Calculated properties

r²SCAN gives a zinc-for-aluminum substitution in Ti3Al (trititanium aluminide) (I4/mmm, no. 139) (1 in 9) a substitution energy of 0.6 eV.
MACE-MPA-0 (machine-learned potential) predicts that a zinc-for-gold substitution (next to 1 Au, 1 In and 6 Sn) in Au2InSn3 (P-6m2, no. 187) (1 in 12) has a substitution energy of 0.4 eV.
SCAN+rVV10 predicts that a barium-for-cesium substitution (18-fold site) in Bi2Cs2Pd (C2/c, no. 15) (1 in 12) (remark: doubtful: it includes the strain energy of another functional's geometry) has a substitution energy of -0.4 eV.
r²SCAN+rVV10 gives a zirconium-for-gallium substitution (2-fold site) in FeGa3 (iron trigallide) (P4_2/mnm, no. 136) (1 in 24) (remark: doubtful) a substitution energy of 0.3 eV.
HSE predicts that a germanium-for-vanadium substitution in Cl6CsV (F-43m, no. 216) (1 in 4) (remark: doubtful: it includes the strain energy of another functional's geometry) has a substitution energy of 3.5 eV.
HSE gives a palladium-for-ruthenium substitution in PtRu3 (P6_3/mmc, no. 194) (1 in 18) a substitution energy of 0.4 eV.
GGA-PBEsol gives a lead-for-aluminum substitution in ordered Sc2CuGa0.5Al0.5 (R-3m, no. 166) (1 in 4) a substitution energy of 0.0 eV.
r²SCAN+D4 predicts that a zinc-for-gallium substitution in ordered In0.5Ga0.25Al0.25Sb (P-4m2, no. 115) (1 in 4) has a substitution energy of 0.5 eV.
HSE gives Ir substituting for Si in YSi2 (P6/mmm) (1 in 24) (remark: doubtful: it includes the strain energy of another functional's geometry) a substitution energy of -3.4 eV.
optB88-vdW gives a bismuth-for-platinum substitution in A15 Mo3Pt (1 in 8) (remark: doubtful: it includes the strain energy of another functional's geometry) a substitution energy of 3.1 eV.
GGA-PBEsol predicts that a germanium-for-gallium substitution (site 2 of 2) in AlB2Ga2P5 (Cm, no. 8) (1 in 10) has a substitution energy of 1.3 eV.
vdW-DF2 predicts that Zr substituting for La in SrLaY2Co (P2/m) (1 in 6) (remark: doubtful: it includes the strain energy of another functional's geometry) has a substitution energy of 0.7 eV.